First-principles data

Within r²SCAN+rVV10, initially bare rutile SnO2(110), after adsorbing 7.0 HCl per nm² (1.29 nm² cell) (remark: a rebuilt layer, which a real surface needn't reach; sensitive to the slab's thickness) is found to have a mean Bader charge (added H bonded to 1 O) of 0.64 e and a mean H-O bond length (added H bonded to 1 O) of 0.993 Å.

Within r²SCAN on r²SCAN+rVV10 geometries, an N atom (bonded to 2 N) of gaseous 1,3-diisopropyltriazene (Htriaz) (molecule in vacuo) is found to have a Bader charge of N (ground state) of -0.13 e and a Bader charge of N (with the core hole, counting its charge) of -0.43 e.

Within r2SCAN meta-GGA, an O atom (bonded to 1 Ga and 2 Zn; 2.89 Å from the defect) at interstitial H (charge +1; as a hydroxyl; nearest metals Ga at 2.4 Å, Zn at 2.5 Å, Ga at 3.2 Å, In at 3.3 Å and In at 3.6 Å) in In-Ga-Zn oxide (amorphous, 1:1:2 metal atomic ratio) (remark: such values missed their lab check; a learned potential made the glass) is found to have a quadrupole coupling C_Q of ¹⁷O of 4.72 MHz and a field-gradient asymmetry η of 0.48.

Within HSE06 (partly with r²SCAN force constants) + T-matrix and Boltzmann transport, V on C's site in C (Fd-3m) (charge +1, V relaxed off the site, no free-carrier scattering, 1e20 defects/cm³) (remark: the same calculation in r2SCAN missed its lab check on dopants that give free carriers; from a small supercell, whose images affect the defect strongly) is found to have a reduction of the lattice thermal conductivity at 300 K of 76 % and an added thermal resistivity at 300 K of 1.2 m K/kW.

Within HSE06 ΔSCF on r²SCAN+rVV10 geometries, an O atom (bonded to H and C, and to Mg of the surface) of intact adsorbed HCOOH on bare (100) face of MgO (surface coverage 0.71 nm⁻²) (remark: at best metastable, as a reacted form is lower) is found to have a core-level O 1s binding energy (from the vacuum level of the adsorbate-free surface, calibrated to one measured line) of 537.14 eV and a core-level O 1s binding-energy shift (relative to the substrate's own line) of 3.45 eV.

tetragonal (P42/nmc) ZrO2 with Sc on 6.25% of the cation sites and Ta on 6.25% of the cation sites (stress-free, one quasi-random Zr28Sc2Ta2O64 cell) was studied in DFT-LDA (remark: not checked against measurements), where its calculated band gap (counting any defect levels) equals 3.80 eV.

Within r²SCAN on HSE06 geometries, Na incorporated on the Hf sublattice (Na_Hf) in monoclinic HfO2 (charge -2, spin 1/2, about C1 symmetry, nucleus: O with 1 O at 2.15 Å and 4 Hf at 2.19 to 2.31 Å, 2.15 Å from the atom with the most spin) (remark: this charge is never the stable one; in a test radical the isotropic part was over 25% off the all-electron value) is found to have an isotropic ¹⁷O hyperfine coupling a of -77.4 MHz and an axial ¹⁷O hyperfine coupling b (A∥ = a + 2b) of -46.1 MHz.

Within r2SCAN meta-GGA, P on Ge's site next to interstitial F in diamond-cubic Ge (Fd-3m) (at the measured lattice, charge 0, atom: Ge with 1 F at 2.06 Å, 3 Ge at 2.46 Å and 1 P at 2.62 Å, 2.1 Å from the defect) is found to have a Bader charge of Ge (ground state) of 0.41 e and a change in the Bader charge of Ge (from the perfect crystal) of 0.41 e.

Within ωB97M-V//ωB97X-D3(BJ), the gas-phase dissociation Al(EtCp)⁺ → Al⁺ + EtCp (remark: not checked against measurements) is found to have a dissociation energy at 0 K of 2.18 eV.

the gas-phase oxidative-addition pathway from RhCl(PF3)2 + CH3OH to RhH(CH3O)Cl(PF3)2 was studied in ωB97X-D3(BJ) (remark: a species has a lower, rearranged form), where its Hirshfeld charge on the Rh in the product equals 0.28 e.

the wurtzite polymorph of GaN ((0001)-oriented film, 0% biaxial strain) was studied in DFT (PBEsol) (remark: not checked against measurements), where its electromechanical coupling kt² equals 1.5 %.

An F atom (bonded to Si of the surface; F-surface Si 1.65 Å) of reacted XeF2 (split into Xe (with no bond to the surface) and 2 × F (on Si)) on amorphous Si3N4 with areal densities of 4.3 × 10¹⁴ NH2/cm² and 4.3 × 10¹⁴ NH/cm² (surface coverage 0.86 nm⁻²) was studied in PBEsol ΔSCF on r²SCAN+rVV10 geometries (remark: not checked against measurements; one small patch, and a learned potential made the glass; the surface is metastable, as it has a lower form; other products may be lower), where its core-level F 1s binding-energy shift (relative to F bonded to Xe in gaseous XeF2) equals -2.34 eV.